Computed values

1. LiCuIn2Te4 (P2221): r2SCAN+rVV10 density ρ 5.42 g/cm^3, energy above the lowest-energy combination of other phases 6 meV/atom, E$_{coh}$ 3.17 eV per atom
2. CuNi$_3$Pd$_4$ (#166): r2SCAN density ρ 10.50 g/cm^3, E$_{coh}$ 4.25 eV per atom, total DOS at the Fermi energy 0.633 per eV per atom
3. Ag$_3$Mg$_3$Sc$_4$ (#25): r2SCAN density ρ 4.53 g/cm^3, energy above the lowest-energy combination of other phases 19 meV/atom, E$_{coh}$ 3.14 eV per atom, total DOS at the Fermi energy 0.61 per eV per atom
4. AuInMoS$_4$ (#3): r2SCAN+rVV10 density ρ 5.57 g/cm^3, energy above the lowest-energy combination of other phases 61 meV/atom, E$_{coh}$ 4.19 eV per atom
5. Y2BeSi3 (P6/mmm): r2SCAN density ρ 4.16 g/cm^3, energy above the lowest-energy combination of other phases 14 meV/atom, E$_{coh}$ 5.05 eV per atom, total DOS at the Fermi energy 0.24 per eV per atom
6. NiO$_6$Os$_2$ (#136): r2SCAN density ρ 9.45 g/cm^3, energy above the lowest-energy combination of other phases -36 meV/atom, E$_{coh}$ 5.38 eV per atom
7. Cu$_2$O$_3$V (#147): r2SCAN+U density ρ 6.13 g/cm^3, energy above the lowest-energy combination of other phases 46 meV/atom, total DOS at the Fermi energy 0.08 per eV per atom
8. CaRuSe$_5$Si (#29): r2SCAN density ρ 4.94 g/cm^3, energy above the lowest-energy combination of other phases 97 meV/atom, E$_{coh}$ 4.09 eV per atom
9. F$_2$NbTe (#148): r2SCAN+rVV10 density ρ 4.87 g/cm^3, energy above the lowest-energy combination of other phases 183 meV/atom, E$_{coh}$ 4.83 eV per atom, total DOS at the Fermi energy 0.20 per eV per atom
10. ClCsO$_4$ (#129): r2SCAN density ρ 3.48 g/cm^3, energy above the lowest-energy combination of other phases 41 meV/atom, E$_{coh}$ 2.95 eV per atom [expt.: ClCsO4 (phase not stated): density = 3.327 g/cm³ (277 K, orthorhombic)]
11. PbCu2O2 (C2/c): r2SCAN density ρ 8.09 g/cm^3, energy above the lowest-energy combination of other phases 15 meV/atom, E$_{coh}$ 4.05 eV per atom
12. N$_2$S$_2$Y$_2$Zr (#140): r2SCAN+rVV10 density ρ 3.96 g/cm^3, energy above the lowest-energy combination of other phases 219 meV/atom, E$_{coh}$ 6.32 eV per atom
13. Co$_{10}$GeNi$_5$Pt$_4$ (#123): r2SCAN density ρ 12.09 g/cm^3, energy above the lowest-energy combination of other phases 45 meV/atom, E$_{coh}$ 4.95 eV per atom, total DOS at the Fermi energy 0.77 per eV per atom
14. Sc$_2$Se$_5$Sn (#15): r2SCAN+rVV10 density ρ 4.98 g/cm^3, energy above the lowest-energy combination of other phases 112 meV/atom, E$_{coh}$ 4.46 eV per atom
15. GeIn$_2$Ti (#14): r2SCAN density ρ 6.64 g/cm^3, E$_{coh}$ 3.62 eV per atom, total DOS at the Fermi energy 0.44 per eV per atom
16. B5C2 (C2/c): r2SCAN density ρ 2.71 g/cm^3, energy above the lowest-energy combination of other phases 57 meV/atom, E$_{coh}$ 6.65 eV per atom